crystal & symmetry & system & theory & electronic DOS in a window of about ±0.2 eV centered on the Fermi energy [states/eV per atom] \\
\hline
tetragonal MgAg$_{2}$Cu & #119 & (100) surface, film thickness 5.9 Å & r2SCAN+rVV10 & 0.364 \\